K2RuOsO2Cl8 in P-1; DFT-LDA; magnetic moment: 0.1 μB per atom
Ca3GaO in Pm-3m; r²SCAN; lattice constant a: 4.774 Å
YZr2Zn9 in C2/m, Nb-for-Zr substitution (Nb_Zr), 1-in-6 replacement; GGA-PBEsol; density of states within about 0.4 eV of the Fermi level: 0.652 states/eV per atom
strontium chromate (SrCrO4) in Imma; HSE; formation energy: -2.2 eV per atom; vs measured: SrCrO4 (monoclinic, P21/c): formation enthalpy = -1435 kJ/mol
TiCoGe, thin film exposing the (10-10) face, thickness ≈ 10 Å, indices referred to the ordered cell; vdW-DF-C09; work function: 4.6 eV
Ir7Pt in Fm-3m, neutral Ir vacancy (V_Ir) (next to 12 Ir), 32-atom supercell; HSE; density of states within about 0.4 eV of the Fermi level: 0.836 states/eV per atom
Pd3AuBi6Sb2 in R-3, (0001) face, slab thickness = 4.0 Å; HSE (remark: doubtful: it includes the strain energy of another functional's geometry); surface energy: 0.3 J/m²
BaYCuSe3 in P21/m, (010) face, slab thickness = 8.2 Å; MS-PBEl; electron affinity: 2.7 eV
MgSc2InN in P4/mmm, neutral Sc vacancy, 30-atom cell; r²SCAN; mean outward shift of the defect site's first shell of neighbours: 0.131 Å; largest shift of a host atom: 0.133 Å
Bi2Si3O9 in P63/m, S substituting for O (next to 2 Si), 1 in 18; HSE; calculated widest gap near the Fermi level: 4.616 eV; calculated gap between filled and empty levels: 4.616 eV
GeSeTe in Pmm2, sheet, 5 layers; vdW-DF3-opt2 (remark: doubtful); work function: 4.8 eV
BaSrAu4 in Immm; HSE (remark: doubtful: it includes the strain energy of another functional's geometry); formation energy: -0.7 eV per atom
half-Heusler MgPdSb in F-43m, (110) surface, 19.9 Å film; r²SCAN; density of states within about 0.2 eV of the Fermi level: 0.405 states/eV per atom
Nb2CuSi2 in Immm; GGA-PBEsol; elastic Debye temperature: 537.9 K
Sc3Zn4SnSi in P-6; GGA-PBEsol; longitudinal speed of sound in a polycrystal: 5.565 km/s; transverse speed of sound in a polycrystal: 3.313 km/s; elastic Debye temperature: 422.7 K
FePt2Ni in I-4m2, (100) surface, 7.4 Å film; PET-OMat-S (machine-learned potential); surface energy: 2.1 J/m²
CaAg2S2 in P-3m1, Hg-for-Ag substitution (Hg_Ag), 1-in-18 replacement; optB86b-vdW; net spin moment of the cell: 0.924 μB; largest spin moment on one atom: 0.174 μB
ScZn2Ge in P4/mmm; r²SCAN+SOC; density of states within about 0.4 eV of the Fermi level: 0.282 states/eV per atom
NdBr3 in Cmcm, sheet, 2 layers; rVV10+SOC; magnetic moment: 0.7 μB per atom
Sr2ZnO2I2 in I4/mmm; HSE06+D3; calculated band gap: 3.0 eV
epsilon-cobalt monosilicide, Mo-for-Co substitution (Mo_Co), 1-in-16 replacement; r²SCAN; lattice constant a: 4.427 Å; mean distance from the doped site to its 13 nearest neighbours: 2.597 Å; change in volume per atom: 3.014 %
AgCu4 in P4/mmm, (101) surface, 10.6 Å film; BEEF-vdW; work function: 4.6 eV
Ca2TeF2 in I4/mmm; vdW-DF-cx; calculated widest gap near the Fermi level: 1.623 eV; calculated gap between filled and empty levels: 1.623 eV
Fe3Co2Pt4 in C2/m; PET-OMat-S (machine-learned potential) (remark: without LO-TO splitting); highest zone-center phonon: 269 cm⁻¹